Simulation summary

We ran PET-MAD-S 1.6 (machine-learned potential) on TiWCSi (R3m) (-1.2% biaxial strain in the (0001) plane) and found that its cell volume per atom is 12.7 Å³ per atom.
We ran PBEsol on delafossite CuInO2 (R-3m, rhombohedral) (-1.5% uniaxial strain along [1-100]) (remark: doubtful) and found that its εs is 8.7.